DFT results

Q: What does CHGNet 0.3.0 (machine-learned potential) give for SiO2 (silica) (C222_1) (+2% equibiaxial strain in (001), other strain components zero)?
A: The energy difference ΔE with respect to the unstrained lattice is 2.033 meV per atom and the average in-plane stress (σxx + σyy)/2 (tensile > 0) is 1.023 GPa.